Computed values

Task: estimate the PET-MAD-S 1.6+D3(BJ) (machine-learned potential) result for the (100) facet of lithium calcium silicate (Li<sub>2</sub>CaSiO<sub>4</sub>) in I-42m (7.6 Å slab).
Answer: surface energy γ 1.42 J m⁻²

Task: estimate the PBE+D3 result for the (010) surface of Hg3S2Se in Cm (12.6 Å film).
Answer: surface energy γ 0.31 J m⁻²

Q: What does rev-vdW-DF2 give for the (001) surface of scheelite-type PbWO4 in I41/a (11.9 Å film) (remark: doubtful: it includes the strain energy of another functional's geometry)?
A: The surface energy γ is 0.43 J m⁻².

Q: What does AM05 give for the (0001) surface of corundum-type V2O3 in R-3c (7.2 Å film) (remark: doubtful: it includes the strain energy of another functional's geometry)?
A: The surface energy γ is 1.72 J m⁻².

Q: What does PET-OMat-S (machine-learned potential) give for the YAlGe (010) surface in Cmcm (20.6 Å slab)?
A: The surface energy γ is 1.16 J m⁻².

Q: What does DFT-PBEsol give for the Li<sub>4</sub>AuCuSb<sub>2</sub> (11-20) surface in R3m (4.5 Å slab)?
A: The surface energy γ is 0.54 J m⁻².

Q: What does r²SCAN+rVV10 give for the (11-20) surface of IrAl3 in R-3m (8.6 Å film) (remark: doubtful: it includes the strain energy of another functional's geometry)?
A: The surface energy γ is 1.82 J m⁻².

Task: estimate the WC result for the Cd<sub>2</sub>Hg<sub>3</sub>ZnTe<sub>6</sub> (010) surface in Cm (13.5 Å slab) (remark: doubtful: it includes the strain energy of another functional's geometry).
Answer: surface energy γ 0.24 J m⁻²

Task: estimate the DFT-PBEsol result for the InGaAlAs<sub>3</sub> (11-20) surface in P3m1 (8.2 Å slab).
Answer: surface energy γ 0.62 J m⁻²

Task: estimate the SevenNet-0 (machine-learned potential) result for the Au<sub>2</sub>AlSn (11-20) surface in P-6m2 (4.1 Å slab).
Answer: surface energy γ 0.42 J m⁻²

Q: What does SevenNet-0+D3(BJ) (machine-learned potential) give for the (100) surface of Sc3InN4 in I4/mmm (6.8 Å film)?
A: The surface energy γ is 1.55 J m⁻².

Task: estimate the DFT-PBE result for the (100) facet of niobium arsenide (NbAs) in I4<sub>1</sub>md (5.2 Å slab).
Answer: surface energy γ 2.23 J m⁻²

Task: estimate the WC result for the LiAg<sub>3</sub> (100) surface in I4/mmm (4.0 Å slab) (remark: doubtful: it includes the strain energy of another functional's geometry).
Answer: surface energy γ 0.99 J m⁻²

Q: What does MEAM (force field) give for the (101) surface of PdNi2 in I4/mmm (7.7 Å film)?
A: The surface energy γ is 1.81 J m⁻².

Task: estimate the MACE-MPA-0 (machine-learned potential) result for the (001) surface of Ti2Pd3 in Cmcm (6.8 Å film).
Answer: surface energy γ 1.44 J m⁻²

Q: What does PET-OMat-S (machine-learned potential) give for the ordered InAs<sub>0.5</sub>Sb<sub>0.5</sub> (100) surface in Pmn2<sub>1</sub> (9.1 Å slab)?
A: The surface energy γ is 0.38 J m⁻².